Relaxed structures from a DFT study of CH3CH(CH3)OH adsorbed on Ir(111) precovered with 3.1 acac per nm²

They can include metastable forms and reference structures, such as a clean host or a free molecule. Learned potentials proposed many of the starting structures, and made any amorphous part.

A slab (C25H35Ir150O10), relaxed in rev-vdW-DF2 with the first 100 atoms held:
220
Lattice="13.643 0 0 -6.8215 11.8152 0 0 0 32.5" pbc="T T F"
Ir 1.364 0.788 6
Ir 4.093 0.788 6
Ir 6.821 0.788 6
Ir 9.55 0.788 6
Ir 12.279 0.788 6
Ir 0 3.151 6
Ir 2.729 3.151 6
Ir 5.457 3.151 6
Ir 8.186 3.151 6
Ir 10.914 3.151 6
Ir -1.364 5.514 6
Ir 1.364 5.514 6
Ir 4.093 5.514 6
Ir 6.822 5.514 6
Ir 9.55 5.514 6
Ir -2.729 7.877 6
Ir 0 7.877 6
Ir 2.729 7.877 6
Ir 5.457 7.877 6
Ir 8.186 7.877 6
Ir -4.093 10.24 6
Ir -1.364 10.24 6
Ir 1.364 10.24 6
Ir 4.093 10.24 6
Ir 6.822 10.24 6
Ir 0 0 8.228
Ir 2.729 0 8.228
Ir 5.457 0 8.228
Ir 8.186 0 8.228
Ir 10.914 0 8.228
Ir -1.364 2.363 8.228
Ir 1.364 2.363 8.228
Ir 4.093 2.363 8.228
Ir 6.822 2.363 8.228
Ir 9.55 2.363 8.228
Ir -2.729 4.726 8.228
Ir 0 4.726 8.228
Ir 2.729 4.726 8.228
Ir 5.457 4.726 8.228
Ir 8.186 4.726 8.228
Ir -4.093 7.089 8.228
Ir -1.364 7.089 8.228
Ir 1.364 7.089 8.228
Ir 4.093 7.089 8.228
Ir 6.821 7.089 8.228
Ir -5.457 9.452 8.228
Ir -2.729 9.452 8.228
Ir 0 9.452 8.228
Ir 2.729 9.452 8.228
Ir 5.457 9.452 8.228
Ir 0 1.575 10.456
Ir 2.729 1.575 10.456
Ir 5.457 1.575 10.456
Ir 8.186 1.575 10.456
Ir 10.914 1.575 10.456
Ir -1.364 3.938 10.456
Ir 1.364 3.938 10.456
Ir 4.093 3.938 10.456
Ir 6.822 3.938 10.456
Ir 9.55 3.938 10.456
Ir -2.729 6.301 10.456
Ir 0 6.301 10.456
Ir 2.729 6.301 10.456
Ir 5.457 6.301 10.456
Ir 8.186 6.301 10.456
Ir -4.093 8.665 10.456
Ir -1.364 8.665 10.456
Ir 1.364 8.665 10.456
Ir 4.093 8.665 10.456
Ir 6.821 8.665 10.456
Ir -5.457 11.027 10.456
Ir -2.729 11.027 10.456
Ir 0 11.027 10.456
Ir 2.729 11.027 10.456
Ir 5.457 11.027 10.456
Ir 1.364 0.788 12.684
Ir 4.093 0.788 12.684
Ir 6.821 0.788 12.684
Ir 9.55 0.788 12.684
Ir 12.279 0.788 12.684
Ir 0 3.151 12.684
Ir 2.729 3.151 12.684
Ir 5.457 3.151 12.684
Ir 8.186 3.151 12.684
Ir 10.914 3.151 12.684
Ir -1.364 5.514 12.684
Ir 1.364 5.514 12.684
Ir 4.093 5.514 12.684
Ir 6.822 5.514 12.684
Ir 9.55 5.514 12.684
Ir -2.729 7.877 12.684
Ir 0 7.877 12.684
Ir 2.729 7.877 12.684
Ir 5.457 7.877 12.684
Ir 8.186 7.877 12.684
Ir -4.093 10.24 12.684
Ir -1.364 10.24 12.684
Ir 1.364 10.24 12.684
Ir 4.093 10.24 12.684
Ir 6.822 10.24 12.684
Ir 8.19 0.012 14.896
Ir 12.27 2.341 14.899
Ir 1.381 2.353 14.887
Ir 4.104 2.356 14.899
Ir 6.814 2.366 14.945
Ir 9.546 2.365 14.915
Ir 0.005 4.735 14.871
Ir 2.748 4.737 14.916
Ir 5.444 4.728 14.94
Ir 8.159 4.727 14.896
Ir 10.894 4.713 14.888
Ir -1.349 7.093 14.91
Ir 1.369 7.095 14.884
Ir 4.097 7.087 14.922
Ir 6.819 7.081 14.942
Ir 9.529 7.082 14.877
Ir -2.711 9.447 14.949
Ir 5.462 9.448 14.926
Ir 8.185 9.448 14.913
Ir 0.007 9.473 14.929
Ir 2.734 9.467 14.901
Ir -4.078 11.805 14.93
Ir -1.351 11.814 14.938
Ir 4.088 11.81 14.946
Ir 6.825 11.793 14.923
Ir -1.359 3.915 17.029
Ir 1.327 3.91 17.029
Ir -2.738 6.307 17.033
Ir 0.021 1.597 17.057
Ir 5.454 1.56 17.135
Ir 8.207 1.601 17.099
Ir 10.954 1.571 17.119
Ir 4.057 3.968 17.102
Ir 6.793 3.954 17.125
Ir 9.581 3.958 17.055
Ir -0.045 6.214 17.063
Ir 5.428 6.345 17.141
Ir -4.089 8.608 17.063
Ir -1.36 8.637 17.127
Ir 1.376 8.647 17.088
Ir 4.067 8.671 17.055
Ir -2.742 10.996 17.123
Ir 0.019 11.018 17.115
Ir 5.449 11.023 17.137
Ir -5.457 11.066 17.106
Ir 2.733 1.622 17.186
Ir 2.669 6.32 17.199
Ir 8.232 6.277 17.243
Ir 6.847 8.678 17.174
Ir 2.699 11.021 17.23
O 9.419 4.307 19.023
O 0.444 5.913 19.015
C 3.487 2.214 19.124
O 3.754 3.572 19.059
C 8.396 5.231 19.148
C 1.63 6.613 19.133
C 1.325 8.127 19.107
O 0.498 11.025 19.106
C 8.519 1.266 19.159
C 4.888 1.508 19.183
O 10.844 1.821 19.203
C 7.048 4.417 19.179
O -1.075 8.535 19.223
O -5.285 10.879 19.196
O -2.532 11.011 19.218
C 1.794 11.514 19.169
O 5.434 6.179 19.266
C 6.945 8.941 19.287
O 5.38 10.788 19.295
H 2.147 8.626 19.626
H 7.618 1.535 19.734
C -5.526 9.757 19.721
C 4.786 0.19 19.805
C 9.716 1.868 19.764
H 5.553 2.155 19.779
H 7.233 3.499 19.759
C 6.004 5.205 19.828
H 6.953 7.973 19.793
C 0.032 8.413 19.795
C 5.816 9.746 19.836
H 1.582 2.515 20.075
H 2.726 5.07 20.159
H 9.633 6.653 20.183
H 2.249 0.879 20.323
C 2.505 1.944 20.253
C 2.452 6.123 20.303
C 8.722 6.07 20.373
H 3.373 6.713 20.393
H 2.636 9.939 20.439
C 2.508 11.022 20.417
H 3.503 11.471 20.483
H -3.728 9 20.562
H 7.907 6.744 20.658
C -4.692 9.4 20.919
H 4.591 8.467 21.008
C 5.169 0.025 21.247
H 2.939 2.284 21.216
C 9.702 2.388 21.175
H 8.917 5.395 21.228
H 1.868 6.213 21.238
C 5.275 9.319 21.174
H 6.258 0.157 21.334
H 10.501 3.129 21.301
H 4.948 4.094 21.282
C 5.656 4.939 21.265
C -0.002 8.406 21.296
H 1.914 11.31 21.308
H 8.729 2.832 21.422
H -4.472 10.319 21.483
H 0.074 7.358 21.63
H 8.476 8.657 21.57
H -1.923 10.843 21.612
H 5.165 5.807 21.723
H -0.948 8.821 21.662
H 0.85 8.956 21.719
H 4.726 10.127 21.668
H 6.546 4.651 21.842
H 6.084 8.957 21.824
H 4.685 0.8 21.862
H 9.877 1.552 21.873
